DFT-r2SCAN run on AlNi5Mg2B2 (P4/mbm) finished: Ni-3d N(E_F) per eV per Ni atom = 0.61, Al-3p N(E_F) per eV per Al atom = 0.29, B-2p N(E_F) per eV per B atom = 0.42
r2SCAN shifted to the HSE06 gap run on larsenite (ZnPbSiO4) finished: direct-transition absorption onset at α = 1 × 10⁴ cm⁻¹ = 4.75 eV, theoretical optical absorption onset relative to E_g = 0.48 eV, direct-transition absorption onset at α = 10 × 10⁴ cm⁻¹ = 5.32 eV, linear absorption coefficient (direct transitions, 589 nm) = 0.00 per μm, ideal PCE at 0.5 μm absorber thickness (direct transitions only) = 0.0 %
r2SCAN+rVV10 run on C12H10Cl2N2Zn (P-1) finished: a-axis hole effective mass = 1.2 m₀, hole effective mass along a direction 25° from [01−1] = 15 m₀
DFT-r2SCAN run on Au2PdNa6 (R-3m) finished: E_form = -0.20 eV atom⁻¹
r2SCAN+U run on monoclinic Li3V2P3O12 finished: net magnetization = 0.20 μB per atom
DFT-HSE06 run on C26H32Cd2N6O12 (P-1) finished: theoretical smallest direct band-gap energy E_g,dir = 4.68 eV, theoretical E_g (with SOC) = 4.63 eV
DFT-r2SCAN run on PdRhLaSbAs (P4/nmm) finished: NN Rh–As separation = 2.47 Å, NN Rh–Sb separation = 2.62 Å, NN Pd–Sb separation = 2.69 Å, NN La–As separation = 3.27 Å
r2SCAN+rVV10 run on YGd2Te4 (P2/m) finished: V/N = 33.0 A^3/atom